Computed values

According to r2SCAN, Li4TaO5 (I4/m) (remark: metallic, and in good metals electrons carry most of the heat) has a B/G of 1.39, a longitudinal sound velocity vL of 5.82 km s⁻¹, a transverse wave speed cT of 3.53 km s⁻¹, a mean sound speed of 3.90 km s⁻¹, a Debye temperature of 558 K and a minimum lattice thermal conductivity κ_min of 1.7 W m⁻¹ K⁻¹.

At the r²SCAN+rVV10 level, La3SbN (P4/mbm) (remark: metallic, and in good metals electrons carry most of the heat) shows a B/G of 2.10, a longitudinal sound velocity vL of 4.31 km s⁻¹, a transverse wave speed cT of 2.32 km s⁻¹, a mean sound speed of 2.59 km s⁻¹, a Debye temperature of 261 K and a minimum lattice thermal conductivity κ_min of 0.57 W m⁻¹ K⁻¹.